DFT results

## polar o-phase (Pca21) ZrO2 (101) film with 8 layers of metal ions and vacuum on both sides, polar c direction, ε∥ = +1.5% (biaxial), each 38 Å² cell carrying 1 extra OH⁻ on its positive surface and 1 extra H⁺ on its negative surface
HSE06 on r²SCAN+rVV10 geometries results
remark: not checked against measurements
surface formation energy (mean of both faces, relative to the equally strained crystal and free H2O at 0 K): 1.12 J/m²
energy relative to the bulk monoclinic (P21/c) phase without strain and free H2O at 0 K: 415.6 meV per cation
E_bulk(parent crystal, same strain) − E_bulk(monoclinic P21/c, unstrained): 81.5 meV per cation
ΔE per surface charge pair added by H2O uptake, vs. the bare slab (negative if favorable): -2.793 eV

## a free-standing (110) film of 8 cation layers cut from monoclinic (P21/c) HfO2, at +1.5% biaxial strain, bare
r²SCAN+rVV10 results
remark: not checked against measurements
surface formation energy (mean of both faces, relative to the equally strained crystal): 1.84 J/m²
energy relative to the unstrained bulk monoclinic (P21/c) phase: 577.4 meV per cation
E_bulk(parent crystal, same strain) − E_bulk(monoclinic P21/c, unstrained): 17.5 meV per cation
absolute difference in E_vac between the top and bottom surfaces: 0.00 eV

## unsupported 3-cation-layer Hf0.5Zr0.5O2 (111) slab cleaved from the centrosymmetric orthorhombic Pbcn phase, Miller indices referred to a 4.9 × 5.7 × 5.2 Å cell, alternating Hf and Zr planes, clean surface
PBEsol on r²SCAN+rVV10 geometries results
remark: not checked against measurements; it may have no barrier to the lower form; only metastable
surface formation energy (mean of both faces): 1.29 J/m²
total energy relative to the bulk m-phase (P21/c): 792.9 meV per cation
absolute difference in E_vac between the top and bottom surfaces: 0.08 eV